Formula & Space group & Theory & Result \\
\hline
orthorhombic GeN & Pnnm & r²SCAN & ΔE_f 0.0 eV atom⁻¹ \\
rhombohedral Cu2FeGaRh2O7 & R3m & r2SCAN+U & B_0 190 GPa \\